Computed values

formula & symmetry & method & result \\
\hline
AgMn2Br6 & P-31m & DFT-HSE06 & calculated band gap in one spin channel 4.22 eV \\
tetragonal Ge$_3$Rh$_4$SbSr$_2$ & P$\bar{4}$m2 & DFT-r2SCAN & zz component of the Sr electric-field-gradient tensor in its principal axis system 1.74 ×10²¹ V/m²; Sr quadrupolar asymmetry parameter η$_Q$ 0.16; Sr NQCC (absolute value) 12.8 MHz; highest nuclear quadrupole resonance frequency of strontium 2.13 MHz; zz component of the Sb electric-field-gradient tensor in its principal axis system -18.5 ×10²¹ V/m²; Sb quadrupolar asymmetry parameter η$_Q$ 0.00 \\
monoclinic C$_3$Nb$_2$Ta$_4$Zn$_3$ & C2/c & DFT-r2SCAN & number of 5d electrons per tantalum atom in filled states 4.0; centre of gravity of the occupied Ta 5d states with respect to the Fermi energy -3.21 eV; number of 4d electrons per niobium atom in filled states 4.2; centre of gravity of the occupied Nb 4d states with respect to the Fermi energy -2.95 eV; number of 3d electrons per zinc atom in filled states 9.9; centre of gravity of the occupied Zn 3d states with respect to the Fermi energy -7.00 eV \\
trigonal Cs$_3$KO$_8$Ru$_2$ & P$\bar{3}$m1 & DFT-r2SCAN & V/N 21.4 Å³/atom \\